Computed values

[harmonic transition-state theory on r²SCAN+rVV10//rev-vdW-DF2] surface reaction CH2NCH2_ads → CH2NCH_ads + H_ads on NiSi(111), Ni/Si termination (remark: the same calculation in rev-vdW-DF2 missed its lab check on barriers): log10(k_1/s⁻¹), forward step, T = 200 °C = 1.6, log10(k_1/s⁻¹), forward step, T = 300 °C = 3.7, log10(k_1/s⁻¹), forward step, T = 400 °C = 5.1, log10 of the backward rate constant in site⁻¹ s⁻¹ at 300 °C and unit coverages = 3.1
[harmonic transition-state theory on rev-vdW-DF2] loss of one H atom from adsorbed SiHCl3 to the Mo(321) surface, leaving SiCl3* and H* (remark: this method missed its lab check on barriers; the path may rise further; it probably has a faster way to split; only an estimate, as no saddle converged; further bonds break past the saddle): log10(k_1/s⁻¹), forward step, T = 200 °C = 10.1, log10(k_1/s⁻¹), forward step, T = 300 °C = 10.4, log10(k_1/s⁻¹), forward step, T = 400 °C = 10.7, log10 of the backward rate constant in site⁻¹ s⁻¹ at 300 °C and unit coverages = -0.9, log10 of the reaction probability per incident gas molecule at 300 °C = 0.0
[harmonic transition-state theory on rev-vdW-DF2] elementary step RhF2* + H* → RhF* + HF* on Al/Rh-terminated RhAl(110) (remark: this method missed its lab check on barriers; only an estimate, as no saddle converged; further bonds break past the saddle): common logarithm of the rate constant of the forward reaction in s⁻¹ per site, at 200 °C and unit coverages = -1.1, common logarithm of the rate constant of the forward reaction in s⁻¹ per site, at 300 °C and unit coverages = 1.6, common logarithm of the rate constant of the forward reaction in s⁻¹ per site, at 400 °C and unit coverages = 3.5, log10 of the backward rate constant in site⁻¹ s⁻¹ at 300 °C and unit coverages = 10.4
[harmonic transition-state theory on RPBE//rev-vdW-DF2] the reaction CH2CO* → CH2C* + O* on Ru(10-11): log10(k_1/s⁻¹), forward step, T = 200 °C = 4.7, log10(k_1/s⁻¹), forward step, T = 300 °C = 6.2, log10(k_1/s⁻¹), forward step, T = 400 °C = 7.3, log10 of the backward rate constant in site⁻¹ s⁻¹ at 300 °C and unit coverages = -2.1, log10 of the reaction probability per incident gas molecule at 300 °C = -0.1
[harmonic transition-state theory on rev-vdW-DF2] surface reaction Mo(NH2)F2(ads) → Mo(NH)F2(ads) + H(ads) on the Mo/N-terminated (001) plane of β-Mo2N (remark: this method missed its lab check on barriers): log10(k_1/s⁻¹), forward step, T = 200 °C = 2.9, log10(k_1/s⁻¹), forward step, T = 300 °C = 4.7, log10(k_1/s⁻¹), forward step, T = 400 °C = 6.0, log10 of the backward rate constant in site⁻¹ s⁻¹ at 300 °C and unit coverages = 2.0
[harmonic transition-state theory on RPBE//rev-vdW-DF2] loss of one H atom from adsorbed CH3C(CH3)C(CH3)CH3 to the surface, forming CH3C(CH2)C(CH3)CH3* and H*, on Al-terminated RuAl(100) (remark: the reactant is unbound in this method, so this means little): log10(k_1/s⁻¹), forward step, T = 200 °C = 3.5, log10(k_1/s⁻¹), forward step, T = 300 °C = 5.1, log10(k_1/s⁻¹), forward step, T = 400 °C = 6.3
[harmonic transition-state theory on RPBE//rev-vdW-DF2] CH3C(CH2)CH3(ads) → CH3C(CH)CH3(ads) + H(ads) on hexagonal MoSi2(10-11) (Si termination): log10(k_1/s⁻¹), forward step, T = 200 °C = 3.7, log10(k_1/s⁻¹), forward step, T = 300 °C = 5.3, log10(k_1/s⁻¹), forward step, T = 400 °C = 6.4, log10 of the backward rate constant in site⁻¹ s⁻¹ at 300 °C and unit coverages = 7.6, log10 of the reaction probability per incident gas molecule at 300 °C = -9.7
[harmonic transition-state theory on r²SCAN+rVV10//rev-vdW-DF2] SiH2Cl2* ⟶ SiH2Cl* + Cl* dissociation on the mixed Ru/Si-terminated (110) facet of RuSi (CsCl type) (remark: the same calculation in rev-vdW-DF2 missed its lab check on barriers; it probably has a faster way to split): log10(k_1/s⁻¹), forward step, T = 200 °C = 1.9, log10(k_1/s⁻¹), forward step, T = 300 °C = 3.8, log10(k_1/s⁻¹), forward step, T = 400 °C = 5.2, log10 of the backward rate constant in site⁻¹ s⁻¹ at 300 °C and unit coverages = 6.8, log10 of the reaction probability per incident gas molecule at 300 °C = 0.0
[harmonic transition-state theory on RPBE//rev-vdW-DF2] B2(ads) → 2 B(ads) on Rh(211): log10(k_1/s⁻¹), forward step, T = 200 °C = 9.4, log10(k_1/s⁻¹), forward step, T = 300 °C = 10.0, log10(k_1/s⁻¹), forward step, T = 400 °C = 10.5, log10 of the backward rate constant in site⁻¹ s⁻¹ at 300 °C and unit coverages = 0.7
[harmonic transition-state theory on r²SCAN+rVV10//rev-vdW-DF2] the reaction cyclo[C(CHC)CHCHCHCH]* → CHCHCHCHCCHC* on Ir(111) (remark: the same calculation in rev-vdW-DF2 missed its lab check on barriers): log10(k_1/s⁻¹), forward step, T = 200 °C = -0.1, log10(k_1/s⁻¹), forward step, T = 300 °C = 2.2, log10(k_1/s⁻¹), forward step, T = 400 °C = 3.9, log10 of the reverse rate coefficient in s⁻¹ at 300 °C = 1.6
[harmonic transition-state theory on r²SCAN+rVV10//rev-vdW-DF2] loss of one H atom from adsorbed SiH2CH3 to the Cu(111) surface, leaving SiHCH3* and H* (remark: the same calculation in rev-vdW-DF2 missed its lab check on barriers): log10(k_1/s⁻¹), forward step, T = 200 °C = 10.6, log10(k_1/s⁻¹), forward step, T = 300 °C = 11.0, log10(k_1/s⁻¹), forward step, T = 400 °C = 11.3, log10 of the backward rate constant in site⁻¹ s⁻¹ at 300 °C and unit coverages = 10.8
[harmonic transition-state theory on optB88-vdW//rev-vdW-DF2] adsorbed TiI4 + adsorbed H → adsorbed TiI3 + adsorbed HI on Al-terminated Al3Ti(110) (remark: the same calculation in rev-vdW-DF2 missed its lab check on barriers; probably too high; only an estimate, as no saddle converged): common logarithm of the rate constant of the forward reaction in s⁻¹ per site, at 200 °C and unit coverages = -3.1, common logarithm of the rate constant of the forward reaction in s⁻¹ per site, at 300 °C and unit coverages = 0.1, common logarithm of the rate constant of the forward reaction in s⁻¹ per site, at 400 °C and unit coverages = 2.4, log10 of the backward rate constant in site⁻¹ s⁻¹ at 300 °C and unit coverages = 10.3
[harmonic transition-state theory on RPBE//rev-vdW-DF2] formation of SiH2* and an adsorbed iodine atom from SiH2I* on silicon-terminated C49-type TiSi2(021) (Miller indices for a < c < b): log10(k_1/s⁻¹), forward step, T = 200 °C = 6.3, log10(k_1/s⁻¹), forward step, T = 300 °C = 7.4, log10(k_1/s⁻¹), forward step, T = 400 °C = 8.2, log10 of the backward rate constant in site⁻¹ s⁻¹ at 300 °C and unit coverages = 5.0
[harmonic transition-state theory on optB88-vdW//rev-vdW-DF2] loss of one H atom from adsorbed CH3NCH2 to the surface, forming CH2NCH2* and H*, on Si-terminated NiSi2(111) (remark: the same calculation in rev-vdW-DF2 missed its lab check on barriers): log10(k_1/s⁻¹), forward step, T = 200 °C = 4.8, log10(k_1/s⁻¹), forward step, T = 300 °C = 6.1, log10(k_1/s⁻¹), forward step, T = 400 °C = 7.0, log10 of the backward rate constant in site⁻¹ s⁻¹ at 300 °C and unit coverages = 8.2, log10 of the reaction probability per incident gas molecule at 300 °C = -0.1
[harmonic transition-state theory on RPBE//rev-vdW-DF2] surface reaction TiHNCl_ads → TiNCl_ads + H_ads on TiN(100), N/Ti termination: log10(k_1/s⁻¹), forward step, T = 200 °C = -3.9, log10(k_1/s⁻¹), forward step, T = 300 °C = -0.9, log10(k_1/s⁻¹), forward step, T = 400 °C = 1.3, log10 of the backward rate constant in site⁻¹ s⁻¹ at 300 °C and unit coverages = 8.0
[harmonic transition-state theory on optB88-vdW//rev-vdW-DF2] reaction NH* + O* → OH* + N* on N-terminated ε-TaN(10-11) (remark: the same calculation in rev-vdW-DF2 missed its lab check on barriers; a much lower path may exist): common logarithm of the rate constant of the forward reaction in s⁻¹ per site, at 200 °C and unit coverages = -9.1, common logarithm of the rate constant of the forward reaction in s⁻¹ per site, at 300 °C and unit coverages = -5.3, common logarithm of the rate constant of the forward reaction in s⁻¹ per site, at 400 °C and unit coverages = -2.6, log10 of the backward rate constant in site⁻¹ s⁻¹ at 300 °C and unit coverages = 4.1
[harmonic transition-state theory on r²SCAN+rVV10//rev-vdW-DF2] the reaction CH3N(C)CH2C* → CH3N(C)CHC* + H* on Ni(111) (remark: the same calculation in rev-vdW-DF2 missed its lab check on barriers): log10(k_1/s⁻¹), forward step, T = 200 °C = 4.6, log10(k_1/s⁻¹), forward step, T = 300 °C = 6.0, log10(k_1/s⁻¹), forward step, T = 400 °C = 7.0, log10 of the backward rate constant in site⁻¹ s⁻¹ at 300 °C and unit coverages = 4.4
[harmonic transition-state theory on RPBE//rev-vdW-DF2] SiCl2F_ad → SiCl2_ad + F_ad on PtSi (011) (Si-terminated, axes b < a < c): log10(k_1/s⁻¹), forward step, T = 200 °C = 2.8, log10(k_1/s⁻¹), forward step, T = 300 °C = 4.5, log10(k_1/s⁻¹), forward step, T = 400 °C = 5.7, log10 of the backward rate constant in site⁻¹ s⁻¹ at 300 °C and unit coverages = 3.8
[harmonic transition-state theory on rev-vdW-DF2] the reaction AlCpCl2* → AlCpCl* + Cl* on Al-terminated θ-CuAl2(001) (remark: this method missed its lab check on barriers; the saddle has no imaginary mode on a rigid slab): log10(k_1/s⁻¹), forward step, T = 200 °C = 6.7, log10(k_1/s⁻¹), forward step, T = 300 °C = 7.3, log10(k_1/s⁻¹), forward step, T = 400 °C = 7.8, log10 of the backward rate constant in site⁻¹ s⁻¹ at 300 °C and unit coverages = 8.0, log10 of the reaction probability per incident gas molecule at 300 °C = 0.0
[harmonic transition-state theory on optB88-vdW//rev-vdW-DF2] MoCl5* + Si* → MoCl4* + SiCl* on Si-terminated Mo5Si3(110) (remark: the same calculation in rev-vdW-DF2 missed its lab check on barriers; further bonds break past the saddle): common logarithm of the rate constant of the forward reaction in s⁻¹ per site, at 200 °C and unit coverages = 1.8, common logarithm of the rate constant of the forward reaction in s⁻¹ per site, at 300 °C and unit coverages = 3.8, common logarithm of the rate constant of the forward reaction in s⁻¹ per site, at 400 °C and unit coverages = 5.2
[harmonic transition-state theory on rev-vdW-DF2] the reaction SiCl3CH2CHCH2* → CH2CHCH2* + SiCl3* on Co/Si-terminated CoSi2(110) (remark: this method missed its lab check on barriers; only an estimate, as no saddle converged): log10(k_1/s⁻¹), forward step, T = 200 °C = 1.7, log10(k_1/s⁻¹), forward step, T = 300 °C = 3.6, log10(k_1/s⁻¹), forward step, T = 400 °C = 5.0, log10 of the backward rate constant in site⁻¹ s⁻¹ at 300 °C and unit coverages = -0.4, log10 of the reaction probability per incident gas molecule at 300 °C = -4.0
[harmonic transition-state theory on RPBE//rev-vdW-DF2] reaction CoO(tmeda)* → Co(tmeda)* + O* on Co(0001), tmeda: tetramethylethylenediamine: log10(k_1/s⁻¹), forward step, T = 200 °C = 11.2, log10(k_1/s⁻¹), forward step, T = 300 °C = 11.4, log10(k_1/s⁻¹), forward step, T = 400 °C = 11.6, log10 of the backward rate constant in site⁻¹ s⁻¹ at 300 °C and unit coverages = 10.4
[harmonic transition-state theory on RPBE//rev-vdW-DF2] the reaction Ta(C2H5)Cl4* → Ta(C2H4)Cl4* + H* on Al-terminated Al3Ta(110) (remark: the barrier may be too low, as DFT didn't follow the whole path): log10(k_1/s⁻¹), forward step, T = 200 °C = 4.8, log10(k_1/s⁻¹), forward step, T = 300 °C = 6.2, log10(k_1/s⁻¹), forward step, T = 400 °C = 7.1, log10 of the backward rate constant in site⁻¹ s⁻¹ at 300 °C and unit coverages = 10.6
[harmonic transition-state theory on r²SCAN+rVV10//rev-vdW-DF2] surface reaction CH3NH2_ads → CH2NH2_ads + H_ads on IrAl(110), Al/Ir termination (remark: the same calculation in rev-vdW-DF2 missed its lab check on barriers): log10(k_1/s⁻¹), forward step, T = 200 °C = 4.6, log10(k_1/s⁻¹), forward step, T = 300 °C = 5.9, log10(k_1/s⁻¹), forward step, T = 400 °C = 6.9, log10 of the backward rate constant in site⁻¹ s⁻¹ at 300 °C and unit coverages = 3.1, log10 of the reaction probability per incident gas molecule at 300 °C = -0.4